Within rVV10, an atomically thin sheet of ordered In₀.₅Ga₀.₅S (P6₃mc) (4 layers) (remark: doubtful) is found to have an IP of 6.33 eV. Within PBEsol, an atomically thin sheet of Bi₂OS₂ is found to have an IP of 5.06 eV.